Computed values

compound & system & theory & remark & log10 of the uptake rate on W(110) over that on AlN (150 °C) & log10 of the uptake rate on W(110) over that on AlN (250 °C) & log10 of the uptake rate on W(110) over that on AlN (350 °C) \\
\hline
bare W(110) surface against an AlN(0001) surface with mixed NH$_2$/NH$_3$ termination, three NH$_2$ for every NH$_3$ on the top Al atoms & initial uptake of tetrakis(dimethylamido)hafnium after the inhibitor acetic acid (100 Pa; a layer with a one-molecule gap in each cell wherever it stays), precursor at 10 Pa & transition-state theory on rev-vdW-DF2//r2SCAN+rVV10 (no better than guessing on published processes) & this method missed its lab check on sticking probabilities; first steps on ideal surfaces, not a film's selectivity; this approach missed its lab check on selectivity; uptake on W(110) is rough & -20.7 & -17.2 & -14.8 \\